Simulation summary

- monolayer SiS in the SnS structure, relaxed from a polar initial structure: PBEsol with spin-orbit coupling (remark: not checked against measurements; another form is lower than the polar one) valence band maximum relative to the vacuum above (at Γ) -5.309 eV, conduction band minimum relative to the vacuum above (at 0.80 of the way from Γ to Y) -4.143 eV
- SiC (space group P63mc), interstitial Na at the single Shockley stacking fault (3,1) on (0001), 4H polytype, Zhdanov numbers counted towards the Si face, charge +1: PBEsol on rescaled r2SCAN geometries (VASP) (remark: not checked against measurements; uncertain by about 0.005 eV from the potential step across the fault) segregation energy (on the lowest site near the fault's middle, negative if bound, from the side of the polar fault on which the guest's energy is lower) 0.007 eV
- sphalerite-type ZnS(110) with a 2:1 mix of molecular and dissociated (SH + H) H2S, totaling one molecule per surface Zn, band of the Si-S stretch of SH bonded to Si and Zn (one mode per cell) at the reacting site after the step S-H* + SiMe3(NMe2) → S-SiMe3* + HNMe2, cell area 1.2 nm²: PBEsol (remark: not checked against measurements; the product may have lower forms) infrared intensity (per cell, field normal to the surface) 12 km/mol
- the third transition state in the aqueous cleavage of the Ti-N bond of Ti(OH)3-NHTi(OH)3 (a cluster model of the oxidised surface of a nitride of Ti) by oxalic acid, 3 further explicit waters, etchant at 1 mol/L, a path on which the metal first binds the new group; at this point: Ti-N breaks: B3LYP-D4/C-PCM Ti-N distance (bond to the leaving group) 3.069 Å, magnitude of the imaginary frequency 38 cm-1
- GeTe (space group R3m), cleavage on the (0001) plane, polar rhombohedral structure, cut between atomic planes 2.24 Å apart, with Ge outermost on one side and Te on the other: r2SCAN rigid separation energy (at a rigid opening of 0.15 Å) 0.011 J/m², rigid separation energy (at a rigid opening of 0.3 Å) 0.036 J/m², rigid separation energy (at a rigid opening of 0.45 Å) 0.069 J/m², rigid separation energy (at a rigid opening of 0.6 Å) 0.107 J/m², rigid separation energy (at a rigid opening of 0.66 Å) 0.122 J/m², rigid separation energy (at a rigid opening of 0.8 Å) 0.159 J/m²
- (OH + H)/Ge(100)-(2×1) (one pair per dimer, all OH on one side of the row), Cl atom (bonded to Hf; one of 4 alike) of intact adsorbed HfCl4, areal coverage of 0.78 per square nanometer: r2SCAN on r2SCAN+rVV10 geometries (remark: at best metastable, as a reacted form is lower) Bader charge of Cl (ground state) -0.65 e, Bader charge of Cl (with the core hole, counting its charge) 0.07 e, adsorbate's gain of Bader electrons with the core hole (which overstates the charge transfer) 0.13, range of the initial-state Cl 2p3/2 shifts over the like atoms (highest less lowest) 0.32 eV
- ordered Hf0.5Zr0.5O2 (space group Pc), Sr–Sr defect pair (Sr_Hf–Sr_Hf), polar orthorhombic phase, Hf and Zr in alternate (001) planes, charge -1, spin 1/2, about C1 symmetry, nucleus: Hf with 7 O at 2.03 to 2.22 Å, 2.11 Å from the atom with the most spin: r2SCAN on HSE06 geometries (remark: this charge is never the stable one; the isotropic part lacks core polarization) isotropic ¹⁷⁷Hf hyperfine coupling a -22.0 MHz, axial ¹⁷⁷Hf hyperfine coupling b (A∥ = a + 2b) -0.76 MHz
- ordered Ga0.75Al0.25P (space group P-43m), Si dopant on a P site, chemically ordered alloy: HSE06 (remark: not converged with the cell's size; not checked against measurements) transition level above valence band (0/-1) 0.26 eV, transition level below conduction band (0/-1) 2.03 eV
- bare Al(111), ordered monolayer of the carboxylic acid C8H8O2 (R-COOH → RCOO* + ½ H2, R = benzyl), 4.15 molecules per nm², 2 per cell: rev-vdW-DF2 (remark: not checked against measurements) work function of the uncoated surface 4.24 eV
- slab model of the tetragonal Hf0.5Zr0.5O2 (101) surface (P42/nmc, free-standing, 6 cation layers), indexed on a 3.6 × 3.6 × 5.2 Å cell, Hf and Zr in alternate planes, with 2 H2O taken up on each face, doped with 1 Sr for Hf and 1 O vacancy per 45 Å² cell, dopants in the middle layers: r2SCAN+rVV10 (remark: not checked against measurements) mean effective coordination number of Sr 7.9, mean bond length of Sr 2.487 Å, mean Bader charge of Sr 1.60 e, shortest distance from Sr to O vacancy 4.05 Å, mean change in the bond vectors far from the dopants 0.15 Å
- amorphous SiO2 with 4.1 F per nm², surface F atom (bonded to Si, and to Al of the adsorbate; 0.5 Å below the adsorbate-free surface's top heavy atom) beside intact adsorbed AlMe2Cl, coverage 0.69 per nm²: r2SCAN ΔSCF on r2SCAN+rVV10 geometries (remark: its lab check passed, but had no case like this; one small patch, and a learned potential made the glass; the surface is metastable, as it has a lower form; at best metastable, as a reacted form is lower) core-level F 1s binding energy (from the vacuum level of the adsorbate-free surface, calibrated to one measured line) 694.40 eV
- reaction Ru(cymene)(tmm)* → Ru(CH2C(CH)CH2)(cymene)* + H* on Ru(0001) precovered with 7.5 NH per nm², 1.59 nm² cell, cymene: p-cymene, tmm: trimethylenemethane: optB88-vdW//rev-vdW-DF2 (remark: the same calculation in rev-vdW-DF2 missed its lab check on clean surfaces' barriers; the layer has a lower arrangement that the search missed; any barrier to entering the layer is left out) energy of the transition state relative to the gas-phase reactant -0.21 eV
- β-Ga2O3 (C2/m) with P on 8.33% of the Ga sites (3.2×10²¹ cm⁻³), periodic array of neutral dopants, site beside 4 O, at the undoped r2SCAN lattice, site symmetry m, no spin-orbit coupling: r2SCAN (remark: not checked against measurements; another form is close in energy, and other methods may prefer it) calculated mean energy of the P p level in the gap (above the valence band edge) 1.88 eV, calculated bottom of the P p level in the gap (above the valence band edge) 1.57 eV, calculated top of the P p level in the gap (above the valence band edge) 2.08 eV, filling of the P p level in the gap 100 %, share on P of the P p level in the gap 32 %
- SiH3(NMe2) adsorbed on fluorinated bixbyite In2O3(111), with 10.1 F per nm², coverage 0.56 per nm², intact: rev-vdW-DF2//r2SCAN+rVV10 (remark: not checked against measurements; one of several forms of this termination) adsorption energy (negative if bound) -1.12 eV
- the gas-phase ion-pair formation e⁻ + B(NH2)(NHtBu)2 → B(NHtBu)2⁺ + NH2⁻ + e⁻: ωB97M-V//ωB97X-D3(BJ) (remark: not checked against measurements) thermochemical threshold energy at 0 K 9.26 eV
- reaction Ni(CH2CHCH2)(Cp)* → Ni(CH2CHCH2)* + (Cp)* on Ni/Si-terminated NiSi(010) (axes b < a < c): rev-vdW-DF2 (remark: this method missed its lab check) activation barrier from the adsorbed reactant 0.19 eV, energy of the transition state relative to the gas-phase reactant -2.48 eV